Simulation summary

Q: What does r²SCAN+rVV10 give for the reaction Al-O + H2 → Al-H + H-O of one molecule with one Al-O bond in non-crystalline HfAl2O5 (at the barrier top, for one 1.8 Å bond chosen for a low TS, joining the attacked Al (4 O neighbours) and the leaving O (3 Al neighbours, at 120° and 131° to the bond)) (remark: a learned potential made the glass; other bonds change too)?
A: The distance of the departing oxygen atom from the attacked aluminum atom is 3.10 Å, the separation between the Al under attack and the incoming molecule's attacking H is 1.77 Å, the H(attacking)–H(transferred) distance is 0.87 Å and the distance between the leaving O and the transferred H is 1.39 Å.